Calculated properties

r2SCAN+SOC run on MnSi (space group No. 221) finished: computed energy gap = 0.0 eV; vs experiment: MnSi (P213): band gap = 0 eV (a metal, no gap)